Calculated properties

HSE run on Y3Co2Pd [P4/mmm] finished: theoretical E_gap = 0.00 eV
MACE-MPA-0 (machine-learned potential) run on Ti4Ta4SiGe3 [Amm2], +2.4% biaxial strain in the (100) plane, other dimensions held finished: strain-induced change in total energy = 22.77 meV per atom, half-trace of the in-plane stress tensor (compression negative) = 8.319 GPa